[r2SCAN] hexagonal niobium phosphide [P6₃/mmc] (remark: doubtful: it includes the strain energy of another functional's geometry): relative energy vs. the I41md polymorph = 427.8 meV atom⁻¹